Computed values

[HSE06 hybrid DFT] hexagonal La2O3, Mn_La, charge +1, spin 3/2, about Cs symmetry, nucleus: La with 7 O at 2.35 to 2.71 Å, 4.02 Å from the atom with the most spin, mean of 2 alike (remark: hardly checked against measurements for such a metal; this charge is never the stable one; the isotropic part lacks core polarization): ¹³⁹La Fermi contact hyperfine coupling = 6.70 MHz, lanthanum-139 axial hyperfine parameter b (with A∥ = a + 2b) = 0.79 MHz